Computed values

With r2SCAN with half a core hole, we obtain for an O atom (neighbours Ga at 1.79 Å (which has 4 O), In at 2.10 Å (5 O), In at 2.20 Å (6 O)) in a-In–Ga–Zn–O with cation ratio In:Ga:Zn = 1:2:1 (quenched sample no. 1, free of defects, convolved with a 1 eV broadening function, energies calibrated on the observed peak of ZnO) (remark: not checked against measurements; a learned potential made the glass) an absolute height of the 1st of 2 peaks in the oxygen K-edge absorption spectrum of 0.90 Mb and an O K-edge XANES peak height (absolute cross section, 2nd of 2 peaks) of 0.92 Mb.

With r2SCAN, we obtain for an O atom (bonded to 4 Ga; 2.87 Å from the defect) at an O vacancy (charge 0; the missing O was bonded to 2 Ga; nearest metals Ga at 1.3 Å, Ga at 1.6 Å, Ga at 3.0 Å, Ga at 3.5 Å and Ga at 3.7 Å) in amorphous Ga2O3 (remark: such values missed their lab check; a learned potential made the glass; includes a lasting rearrangement of the glass; the sign means little, as η is near 1) a nuclear quadrupole coupling constant C_Q of ¹⁷O of 1.88 MHz and an asymmetry ηQ of the quadrupole coupling tensor of 0.95.

Calculations on hexagonal Bi₂S₆Ta₃ in P6₃/mcm (r2SCAN-optimized geometry) with HSE06 + Boltzmann transport with a constant mean free path (remark: not checked against measurements) yield a relative resistivity change in a transverse magnetic field (orbital effect, averaged over three axes, B times mean free path of 100 T nm) of 1.4 %, a relative resistivity change in a transverse magnetic field (orbital effect, averaged over three axes, B times mean free path of 1000 T nm) of 25 %, a longitudinal orbital MR (three-axis average, field × mean free path = 100 T nm) of 0.15 % and a longitudinal orbital MR (three-axis average, field × mean free path = 1000 T nm) of 2.3 %.

With ωB97M-V//ωB97X-D3(BJ), we obtain for gaseous Fe(chd)(CO)2 (name: dicarbonyl(1,3-cyclohexadiene)iron) (remark: a ground state's spin is unsure) a Fe 3d contribution to the orbital from which the electron is removed in vertical ionisation of 81 %, a C 2p contribution to the orbital from which the electron is removed in vertical ionisation of 11 %, an O 2p contribution to the orbital from which the electron is removed in vertical ionisation of 5 % and an RMS radius of the orbital vacated by vertical ionization of 1.2 angstrom.

Calculations on H substituting for N at the 180° domain wall on (101̄0) in wurtzite AlN (IDB*-type inversion domain wall (zigzag), defect in the +2 charge state, areal defect density 1/93 Å⁻², flat-wall migration) with LDA on r2SCAN+rVV10 geometries (remark: not checked against measurements) yield a clean-wall barrier for an equal wall area of 2.976 eV.

Calculations on the gas-phase electron-impact dissociative ionization e + CH₂=CF → F⁺ + CH₂C + 2e (parent molecule: 1-fluorovinyl radical) with ωB97M-V//ωB97X-D3(BJ) (remark: not checked against measurements) yield a thermochemical threshold at 0 K of 21.23 eV.

Calculations on the (201) surface plane of orthorhombic PtSi in Pnma (outer planes as cut: Pt/Si/Pt/Pt at depths of 0.0/0.2/0.3/1.3 Å, axes: 5.7 × 3.6 × 6.0 Å) with r2SCAN+rVV10//rev-vdW-DF2 (remark: not checked against measurements) yield a surface energy per unit area (at mid-range chemical potentials) of 2.17 J m-2.

Calculations on TiO₂ in the α-PbO₂ structure with 2 Ti replaced by La and 1 oxygen vacancy in a cell of 16 formula units (relaxed to zero stress, lowest-energy configuration sampled) with PBEsol (remark: the same calculation in r2SCAN+rVV10 missed its lab check; the rutile cell is partly reconstructed; the rutile cell can't hold a distortion that may lower it; the α-PbO2-type cell is partly reconstructed; these methods wrongly put other TiO2 phases below rutile; the α-PbO2-type cell's phonons weren't tested) yield a total energy referenced to the rutile polymorph of -113.9 meV per formula unit.

With RPBE//rev-vdW-DF2, we obtain for the reaction RhCl(PF3)2(g) + 1/2 H2O(g) → Rh(s) + 2 PF3(g) + 1/4 O2(g) + HCl(g) (remark: this method missed its lab check, putting depositions too far uphill) an electronic contribution to the reaction energy of 1.27 eV, a reaction free energy ΔG(T = 200 °C, pi = 1 bar for each gas) of -0.09 eV, a reaction free energy ΔG(T = 300 °C, pi = 1 bar for each gas) of -0.34 eV and a reaction free energy ΔG(T = 400 °C, pi = 1 bar for each gas) of -0.57 eV.

With optB88-vdW//r2SCAN+rVV10, we obtain for the reaction [C6H7N]* + Ru(tmm)(CO)3 → [C6H7N]Ru(tmm)(CO)2* + CO (Ru(tmm)(CO)3 = tricarbonyl(trimethylenemethane)ruthenium) at a full inhibitor layer of aniline (bound by aniline → aniline*; 1.8 per nm²) on bare (111) face of platinum (supercell area of 1.67 nm²) (remark: not checked against measurements) a reaction energy before product desorption, relative to the separated reactants of -1.59 eV.

Calculations on trigonal O₂Si in P3₁21 (α-quartz phase, sheared on the (0001) plane in the [1̄21̄0] direction, remaining stresses relaxed to zero) with r2SCAN (remark: the indices depend on the axes' setting, which may be turned 180° about c from the usual one; past the first instability in r2SCAN) yield a d_min(Si–O) at peak stress (neighbor pairs of the unstrained lattice) of 1.59 angstrom and a length of the longest original Si–O bond at the stress maximum of 1.63 angstrom.

With optB88-vdW//rev-vdW-DF2, we obtain for SiICH₂CHCH₂(ads) → CH₂CHCH₂(ads) + SiI(ads) on IrSi(011) with Si termination, axes b < a < c (remark: the same calculation in rev-vdW-DF2 missed its lab check) an energy barrier for the surface reaction from the adsorbed initial state of 0.92 eV.

With r2SCAN, we obtain for the fcc Cu(111) / bcc Mo(110) junction (most stable of 3 small samples, stacked bottom to top, 10:8 surface unit cells, max. strain 0.9%, 6° twist between close-packed directions, the two interfacial planes randomly intermixed (~50% of atoms exchanged)) (remark: the mixing is imposed, and needn't be stable) a Bader charge per area on the lower Cu (positive = electron loss) of -5.1 e/nm² and a Bader charge per area on the upper Mo (positive = electron loss) of 5.1 e/nm².

With CCSD(T)//ωB97X-D3(BJ), we obtain for the gas-phase ion-pair formation e⁻ + BH2(vinyl) → BH(vinyl)⁺ + H⁻ + e⁻ (remark: not checked against measurements) a thermochemical threshold at 0 K of 10.66 eV.

With one-shot HSE06 on r2SCAN+rVV10 orbitals and geometries, we obtain for a free-standing (010) film of 6 cation layers cut from polar orthorhombic (Pca21) ZrO2 (polar axis c, 1×2 cell, bare) (remark: not checked against measurements; the k-mesh can miss a band edge) an electron affinity (E_vac − bulk EC), higher-E_vac face of 3.48 eV and an electron affinity from the bulk CBM at the surface with the lower vacuum level of 2.78 eV.

With LDA, we obtain for polar orthorhombic (Pca2_1) HfO₂, Al on 6.25% of cation sites, Si on 3.12% of cation sites, compensating O vacancies on 1.56% of O sites (cell and ions relaxed to zero stress, single Hf₂₉Al₂SiO₆₃ SQS cell) (remark: not checked against measurements; uncertain, as one strain is very soft) a Hill average of the bulk modulus, KH of 219 GPa and a GH of 82 GPa.

Calculations on the vacancy-mediated Al self-diffusion jump in hexagonal Al₃Y in P6₃/mmc (hop length 3.56 Å, hop vector (0.57, 0.57, 0) in units of the lattice vectors a, b, c) with LAK + a wind-force scattering model (remark: the same calculation in r2SCAN missed its lab check; its sign is often wrong in transition metals) yield a wind effective valence times resistivity, K, with the current parallel to the atomic jump (negative sign for a wind force along the electron flow) of -203 μΩ cm.

With r2SCAN+rVV10, we obtain for initially bare TiN(111), ending in Ti, after replacing 3.2 N per nm² by 3 Cl each (cell area 0.93 nm²) (remark: from a provisional projection; r2SCAN+rVV10's magnetism here may be an artefact) a bond-averaged Cl-Ti ICOHP for added Cl atoms with Ti coordination number 3 of -2.36 eV and a ⟨ICOBI⟩(Cl–Ti), added Cl, CN_Ti = 3 of 0.36.

With rev-vdW-DF2, we obtain for free-standing monolayer 1T-ZrS2 (remark: such values missed their lab check) a valence band edge position relative to vacuum of -6.59 eV.

With HSE06-D3(BJ)//r2SCAN+rVV10, we obtain for the reaction O-H* + SiMe3(NMe2) → O-SiMe3* + HNMe2 (first ligand exchange) on a-Al₂O₃ surface, OH coverage 7.2 nm⁻² (surface supercell of 1.11 nm²) (remark: r2SCAN+rVV10 missed its lab check on barriers; one patch of a glass that a learned potential made; the barrier may be largely the molecule's release from another site; the saddle may be that of another motion) a forward reaction barrier from the adsorbed state of 0.77 eV, an apparent activation energy (TS relative to the separated reactants) of -0.37 eV, a reverse reaction barrier relative to the adsorbed product state of 1.39 eV and an overall reaction barrier, maximum energy rise from any state to a subsequent state, including product desorption of 0.77 eV.

With RPBE, we obtain for tetragonal LaOs₂Si₂ in I4/mmm (remark: not checked against measurements) a (ħω_p,a)² of 11.7 eV² and a (ħω_p,c)² of 27.5 eV².

With collision-limit rate theory on r2SCAN-D4//ωB97X-D3(BJ), we obtain for the vapor-phase ligand metathesis of Al(CH₃)₂Cl with AlH₃ giving AlH(CH₃)Cl and AlH₂(CH₃) (remark: not checked against measurements; no saddle was found, and the real rate may be far lower; the pair may be trapped as a complex) a log10 of an upper limit on the rate constant (cm³ molecule⁻¹ s⁻¹) at 100 °C in the high-pressure limit of -9.4, a log10 of an upper limit on the rate constant (cm³ molecule⁻¹ s⁻¹) at 200 °C in the high-pressure limit of -9.4, a log10 of an upper limit on the rate constant (cm³ molecule⁻¹ s⁻¹) at 300 °C in the high-pressure limit of -9.3 and a log10 of an upper limit on the rate constant (cm³ molecule⁻¹ s⁻¹) at 400 °C in the high-pressure limit of -9.3.

With RPBE on PBEsol geometries, we obtain for In on Al's site at the 1/2⟨110⟩ edge dislocation in Al in Fm-3m (Burgers vector 1/2⟨110⟩, line along ⟨112⟩, glide plane (111), one defect per 9.8 Å of line) (remark: the same calculation in r2SCAN missed its lab check) a defect–dislocation binding energy, positive for attraction of 0.41 eV.

Calculations on polar orthorhombic (Pca21) ZrO2 with Lu on 3.12% of the cation sites and Ta on 3.12% of the cation sites (stress-free, one quasi-random Zr30LuTaO64 cell, single domain, axis 1 the long one and 3 along the polarization as counted from fluorite) with r2SCAN+rVV10 (remark: not checked against measurements) yield an elastic constant C44 of 87 GPa, an elastic constant C55 of 89 GPa and an elastic constant C66 of 126 GPa.